Calculated properties

Compound; Symmetry; System; Functional; Remark; Result
Mn2BaPAs; I4mm, No. 107; -; r2SCAN+rVV10; doubtful: the cells may be in different spin or electronic states, so their differences needn't come from the stated change; N(E) within ~0.4 eV of EF 0.793 states/eV per atom
Ga2InPSb2; Cm, No. 8; -; DFT (PBEsol); -; ΔEf -0.1 eV atom⁻¹
MgGa2Te4; I-4; -; hybrid DFT (HSE06); -; "calculated largest spacing between adjacent energy levels near the Fermi level 2.220 eV; calculated HOMO-LUMO energy gap ΔEHL 2.220 eV"
Zn4Cd3O7; Cm, No. 8; neutral O vacancy (V_O) (site 4 of 7), 28-atom cell, μi = μi(pure element); hybrid DFT (HSE06); -; defect formation energy 2.9 eV